| formula | space group | functional | atomic volume [Å³/atom] |
|---|---|---|---|
| OsN2 | R-3 | r²SCAN | 9.4 |